Calculated properties

Within DFT (r2SCAN), Sc$_4$SiN$_2$S (P-6m2, no. 187) is found to have a reflectivity at 450 nm of 40 %, a reflectivity at 550 nm of 45 %, a reflectivity at 633 nm of 49 % and a reflectivity at 650 nm of 50 %.
Li$_2$MnGeCl$_6$ (R3, no. 146) was studied in r²SCAN+U, where its closest Li–Cl contact distance equals 2.49 angstrom, its closest Mn–Cl contact distance equals 2.52 angstrom and its closest Ge–Cl contact distance equals 2.64 angstrom.
Within DFT (r2SCAN), LaAuInGa$_2$ (Imm2, no. 44) is found to have an energy width ΔE of the hyperbolic window of 0.00 eV and an interband ε$_2$ averaged over 800–2500 nm of 40.
Within DFT (r2SCAN), La$_2$CF (R3m, no. 160) is found to have a La 5d orbital occupancy per atom of 1.9, a La 5d-band center vs. E$_F$ (occupied states) of -2.33 eV, a La 4f orbital occupancy per atom of 0.2, a La 4f-band center vs. E$_F$ (occupied states) of -2.35 eV, a C 2p orbital occupancy per atom of 3.0 and a C 2p-band center vs. E$_F$ (occupied states) of -1.81 eV.
Within DFT (r2SCAN), Ba$_2$RhPt$_3$In$_4$ (P-4m2, no. 115) is found to have a net magnetization of 0.013 T and an electron spin polarisation at ε$_F$ of 12 %.
Within DFT (r2SCAN), Ag2Co2US6 (C2/m) is found to have a U 5f-band center vs. E$_F$ (occupied states) of -1.28 eV, a S 3p orbital occupancy per atom of 4.5 and a S 3p-band center vs. E$_F$ (occupied states) of -3.96 eV.
Within DFT (r2SCAN), Sc$_5$IrPt$_4$ (P4/mmm, no. 123) is found to have an unscreened plasma frequency of 6.16 eV, a root-mean-square Fermi velocity of 7.27 ×10⁵ m/s, an electrical resistivity times electron MFP of 9.86 ×10⁻¹⁶ Ω m², a minimum unscreened plasma frequency of 5.51 eV, a largest principal value of ω$_p$ of 6.46 eV and a ρλ along the most favorable axis of 8.99 ×10⁻¹⁶ Ω m².
Ba2CeAg2S5 (C2/m) was studied in r²SCAN+rVV10, where its average net Bader charge per Ag atom equals 0.34 e, its average net Bader charge per Ba atom equals 1.48 e, its average net Bader charge per Ce atom equals 1.93 e and its average net Bader charge per S atom equals -1.11 e.
LaCu$_5$P$_3$ (Cmcm, no. 63) was studied in DFT (r2SCAN), where its cell volume per atom equals 14.9 Å³ per atom.
Within r²SCAN+U, Y$_2$Co(SO$_4$)$_2$(TeO$_3$)$_2$ (P-1, no. 2) is found to have a closest S–O contact distance of 1.48 angstrom, a closest Te–O contact distance of 1.88 angstrom, a closest Co–O contact distance of 2.06 angstrom and a closest Y–O contact distance of 2.25 angstrom.
Within r²SCAN+rVV10, C$_6$H$_{10}$GdN$_3$O$_{11}$P$_2$ (C2/c, no. 15) is found to have a gadolinium site moment of 6.87 μB.
Within DFT (r2SCAN), MnAuAl (P4/mmm) is found to have a reflectivity at 450 nm of 53 %, a reflectivity at 550 nm of 60 %, a reflectivity at 633 nm of 58 % and a reflectivity at 650 nm of 58 %.